According to r2SCAN, WVHf in #74 has a net magnetic moment of 0.0 μB/atom.